DFT results

pristine Mo(110), surface Mo atom (bonded to 10 Mo, and to O of the adsorbate; 0.1 Å above the adsorbate-free surface's top heavy atom; one of 5 alike) beside reacted MeSO3H (split into CH3OS (on Mo), O (on Mo) and OH (on Mo)), coverage 0.89 × 10¹⁴ cm⁻²; PBEsol ΔSCF on r²SCAN+rVV10 geometries (remark: its lab check passed, but had no case like this; other products may be lower); Mo 3d5/2 core-level binding energy (CLBE, Fermi-level reference, aligned to one measured peak): 227.91 eV; XPS chemical shift of Mo 3d5/2 from the substrate component: 0.01 eV